We ran RPBE//r2SCAN+rVV10 on the reaction SiH2(NEt2)2 → SiH2(NEt2)* + NEt2* (dissociative adsorption) on (0001)-oriented SiO2 in the α-quartz phase with an uncovered, siloxane-bridged surface (1.44 nm² surface cell) (remark: r2SCAN+rVV10 missed its lab check on barriers; may be largely strain; the saddle may be that of another motion) and found that its reaction barrier with respect to the adsorbed initial state is 4.43 eV, its transition state energy ETS referenced to the non-interacting reactants is 4.79 eV and its overall reaction barrier, taken as the largest uphill energy difference from any earlier to any later state is 4.79 eV.